We ran r2SCAN on PdGe4 in P3121 (remark: doubtful: the average over energy may be far from the value at the Fermi level itself, and can even change the other way) and found that its density of electronic states g(E) within roughly 0.4 eV on either side of the Fermi level is 0.319 states/eV per atom.

When Hf3TiC2Se2 in P-3m1 (at the lattice parameters of Hf3TiC2S2) is calculated with r2SCAN, the density of electronic states g(E) within roughly 0.4 eV on either side of the Fermi level is 0.198 states/eV per atom.

We ran mBEEF on ordered Zr0.75Ti0.25Sb in P-6m2 (P-6m2-type order, 50% pairs of dissimilar atoms) and found that its density of electronic states g(E) within roughly 0.4 eV on either side of the Fermi level is 0.559 states/eV per atom.

We ran HSE12s on intermetallic Ta2IrAl3 in P63/mmc and found that its density of electronic states g(E) within roughly 0.4 eV on either side of the Fermi level is 0.417 states/eV per atom.

When TaNb2Co2Al7 in Cm (+1.5% uniaxial strain along [010]) is calculated with LDA, the density of electronic states g(E) within roughly 0.4 eV on either side of the Fermi level is 0.677 states/eV per atom.

We ran BEEF-vdW on ordered In4.5Ga0.5Pb in P4/mmm (+1.5% equibiaxial strain in (010)) and found that its density of electronic states g(E) within roughly 0.4 eV on either side of the Fermi level is 0.507 states/eV per atom and its average in-plane stress (tensile positive) is 0.870 GPa.

We ran r2SCAN on ScCoC in P42/mmc (spins alternating (110) planes) and found that its density of electronic states g(E) within roughly 0.4 eV on either side of the Fermi level is 0.429 states/eV per atom.

We ran PBEsol on the hafnium gallium sulfide Hf4GaS8 in F-43m and found that its density of electronic states g(E) within roughly 0.4 eV on either side of the Fermi level is 0.401 states/eV per atom, its Voigt–Reuss–Hill shear modulus is 25.07 GPa, its Hill Young's modulus E_H is 64.61 GPa, its stiffness matrix element C11 is 85.25 GPa, its stiffness matrix element C12 is 33.81 GPa and its stiffness matrix element C44 is 24.64 GPa.

When Zr3Sn in I-4 is calculated with r2SCAN, the density of electronic states g(E) within roughly 0.4 eV on either side of the Fermi level is 0.970 states/eV per atom.

When intermetallic SrPtAl2 in P21/m (at the lattice parameters of SrFeAl2) is calculated with optB88-vdW, the density of electronic states g(E) within roughly 0.4 eV on either side of the Fermi level is 0.476 states/eV per atom.

We ran PBEsol on Cr4ZrSe8 in P-3m1 (+2.25% biaxial strain in the (0001) plane) and found that its density of electronic states g(E) within roughly 0.4 eV on either side of the Fermi level is 0.411 states/eV per atom, its spin polarization near the Fermi level is 57.55 %, its largest single-site spin moment (m_max) is 2.799 μ_B, its ΔE vs. the undeformed cell is 7.060 meV/atom and its average in-plane stress (tensile positive) is 2.642 GPa.

When intermetallic Ba3SrTa4Ir4 in I4mm is calculated with PBEsol, the density of electronic states g(E) within roughly 0.4 eV on either side of the Fermi level is 0.859 states/eV per atom.